According to LAK on r²SCAN geometries, a metal with a share of the trapped electrons at an O vacancy (charge 0) in reduced-density amorphous InGaZnO4 (ρ = 5.53 g cm⁻³) (remark: such values missed their lab check, which had only other elements; a learned potential made the glass; some sites may ionize in a larger cell; some sites include a lasting rearrangement of the glass) has a size of the quadrupole coupling C_Q of ¹¹⁵In (mean over 25 sites where that is In) of 275 MHz, a size of the quadrupole coupling C_Q of ¹¹⁵In (lowest of 25 sites where that is In) of 93 MHz, a size of the quadrupole coupling C_Q of ¹¹⁵In (highest of 25 sites where that is In) of 437 MHz, a scatter (1σ) of the size of the quadrupole coupling C_Q of ¹¹⁵In (over 25 sites where that is In) of 85 MHz, a size of the quadrupole coupling C_Q of ¹¹⁵In (mean over the 3 sites where it's bonded to 3 O) of 301 MHz and a size of the quadrupole coupling C_Q of ¹¹⁵In (mean over the 20 sites where it's bonded to 4 O) of 274 MHz.